First-principles data

Calculations on C substituting for Si close to the interface between SiO2 and 4H-SiC(1-100) (interface 2, site 0.3 Å inside 4H-SiC, with 3 C and 1 O nearest neighbours bonded) with r2SCAN meta-GGA (remark: one site in one model; the same calculation in HSE06 missed its lab check) yield a Hubbard U of the defect level, U_eff, with q = 0 as the middle charge state of 3.04 eV and a Hubbard U of the defect level, U_eff, with q = -1 as the middle charge state of 0.17 eV.
With r2SCAN-D4//ωB97X-D3(BJ), we obtain for the vapor-phase oxidative addition (OA) step Mo(C6H6)(CO)2 + SiH2Cl2 → Mo(SiH2Cl)(C6H6)Cl(CO)2 (remark: the same calculation in ωB97M-V missed its lab check on activation energies; part of the path wasn't followed, so the barrier may be higher) an enthalpy of activation at 298 K (singlet pathway, from separated reactants) of -54.9 kJ/mol.
Calculations on a C atom (bonded to 2 H and 2 C; one of 2 alike) of intact adsorbed BuSH on clean (010) face of orthorhombic NiSi (Pnma, shortest axis b) (adsorbed at an areal density of 0.89/nm²) with r2SCAN on r2SCAN+rVV10 geometries (remark: the thin slab distorts; the surface is metastable, as it has a lower form; at best metastable, as a reacted form is lower; the hole is probably overscreened in this small cell) yield a net Bader charge of the core-ionized carbon atom, core-hole charge included of -1.06 e and a Bader electrons gained by the adsorbate upon core-hole creation (overestimates the charge transfer) of 0.32.
Calculations on the reaction Rh(acac)(cod)* → Rh(cyclo[CH2CH2CHCHCH2CHCHCH])(acac)* + H* on Rh(211) precovered with 1.1 acac per nm² (1.78 nm² cell, acac: acetylacetonate, cod: 1,5-cyclooctadiene) with RPBE//rev-vdW-DF2 yield a transition-state energy referenced to the vapour-phase reactant of 0.97 eV.
With RPBE on r2SCAN geometries, we obtain for vacancy-mediated migration of Pt in tungsten carbide [No. 187] (substitutional on the W site, paired with V_W) (remark: not checked against measurements) a solute–vacancy binding energy (positive = attractive) of 0.92 eV.
With RPBE//r2SCAN+rVV10, we obtain for the etch step Cl(g) → Cl (on the site's own Si), with the surface's Si-Si and Si-Si (the named bond) parted, and Si-Cl formed (the first reaction of Cl• near the Si-Si back bond of (*Si)2SiCl2; once the site has reacted with 1 Cl2) on Si(111) with one Cl bonded to every outermost Si atom (surface area of 1.15 nm² per cell) (remark: not checked against measurements; an adsorbed atom starts beneath the surface; includes the strain of a crowded layer; without the halogen atom's spin-orbit coupling) an E_ads before reaction (negative = bound) of -0.22 eV.
Calculations on a surface O atom (bonded to 2 Al, and to B of the adsorbate; 0.1 Å below the adsorbate-free surface's top heavy atom; one of 2 alike) beside the adsorbed product of the step O-H* + O-BCl2* → (O)2BCl* + HCl (earlier: BCl3 binds at O-H and loses Cl as HCl) on hydroxylated α-Al2O3(0001) termination with 15.3 μ-OH/nm² (adsorbed at an areal density of 0.73/nm²) with PBEsol ΔSCF on r2SCAN+rVV10 geometries (remark: its lab check passed, but had no case like this; the product may have lower forms) yield a binding energy E_b of the oxygen 1s level with respect to the vacuum level of the surface without adsorbates (calibrated to one measured line) of 534.93 eV and an E_B(O 1s) − E_B(substrate O 1s) of 0.59 eV.
With HSE06 hybrid DFT, we obtain for a pair made of La at the Zr position and La at the Hf position in HZO [No. 7] (polar orthorhombic phase, Hf and Zr in alternate (001) planes, charge -1, spin 1/2, about C1 symmetry, nucleus: Zr with 7 O at 2.03 to 2.26 Å, 2.26 Å from the atom with the most spin) (remark: this charge is never the stable one; the defect's images may have set the spin's place; the isotropic part is numerically unsure by about 3 MHz; the isotropic part lacks core polarization) an isotropic component of the ⁹¹Zr hyperfine tensor of 4.36 MHz.
Calculations on oxygen interstitial near the heterointerface of an amorphous Al2O3 film on amorphous SiO2 (d = 5.6 Å into a-SiO2 (interface 1), coordination 1 O + 1 Si for charge +1 and 2 Si for charge -2) with HISS (remark: one site in one model; a metastable level in HSE06; not converged with the cell's size; the same calculation in HSE06 missed its lab check) yield an E(0/-1) − E_V, with E_V of amorphous Al2O3 of 4.38 eV and an E(-1/-2) − E_V, with E_V of amorphous Al2O3 of 3.71 eV.
With r2SCAN meta-GGA, we obtain for the 108 O atoms in amorphous In-Ga oxide (In:Ga = 1:5) (defect-free, quenched sample 3) (remark: not checked against measurements; a learned potential made the glass) a SD over atoms of the O 1s chemical shift (initial state) of 0.37 eV, a lowest O 1s core-electron binding energy (CEBE) shift from the site average in the initial-state picture of -1.08 eV and a highest initial-state O 1s binding energy minus the mean for the same atoms of 0.94 eV.
Calculations on a Ga atom (bonded to 4 O; 3.02 Å from the defect) at an O vacancy holding one H (charge +1; as H on metal; the missing O was bonded to 1 Ga and 3 Zn; nearest metals Zn at 1.8 Å, Zn at 1.9 Å, Zn at 2.8 Å, Ga at 3.0 Å and Zn at 3.2 Å) in amorphous GaZnO_x (Ga/Zn = 1/2) with r2SCAN meta-GGA (remark: not checked against measurements; a learned potential made the glass; includes a lasting rearrangement of the glass; without the cell's charged background, about 0.2 eV higher per unit of positive charge; with the core hole its sign may differ) yield an initial-state ΔBE(Ga 1s) vs. the Ga mean in the defect-free film of 0.32 eV and a Ga 1s BE shift (initial state only, same atom, defective minus pristine) of -0.13 eV.
Calculations on an H interstitial defect near the Si3N4–GaN(1-100) interface (depth of 0.8 Å in amorphous Si3N4 from interface 2, 1 N neighbor(s) in charge state +1, 1 Ga and 1 Si neighbor(s) in charge state -1) with HSE06 hybrid DFT (remark: one site in one model; one charge is only metastable; this method missed its lab check) yield an E(+1/-1) − E_V, with E_V of amorphous Si3N4 of 2.41 eV and a depth of the (+1/-1) defect level below the conduction band edge of amorphous Si3N4 of 2.03 eV.